melt-quenched amorphous InGaZnO4 (quench rate 270 K/ps), O atom (neighbours Zn at 1.99 Å (which has 4 O), Zn at 2.03 Å (4 O), Ga at 2.09 Å (5 O), In at 2.19 Å (6 O); 3.19 Å from the defect) at an O vacancy holding two H (charge 0; as two H on metals; the missing O was bonded to 1 In, 1 Ga and 2 Zn; nearest metals Ga at 1.9 Å, Zn at 2.1 Å, Zn at 3.1 Å, In at 3.3 Å and In at 3.4 Å) by r2SCAN meta-GGA (remark: not checked against measurements; a learned potential made the glass; includes a lasting rearrangement of the glass; with the core hole its sign may differ) => initial-state O 1s binding-energy shift (relative to its element's mean in the defect-free film) 0.49 eV, initial-state O 1s binding-energy shift (relative to the same atom without the defect) 0.77 eV